DFT results

formula & space group & case & functional & result \\
\hline
C$_9$H$_8$ClNO$_3$ & P$\bar{1}$ & at a pressure of 1.5 GPa & HSE06+D3 & electron band mass 2.77 mₑ \\
Pd$_6$BiAs & R$\bar{3}$m & - & BLYP & theoretical VBM–CBM gap 0.00 eV \\
Zn$_2$HfGeO$_6$ & R3 & - & SevenNet-0 (machine-learned potential) & B$_0$ 180 GPa \\
Fe5In & P-3m1 & - & SCAN & cell volume per atom 13.0 Å^3/atom \\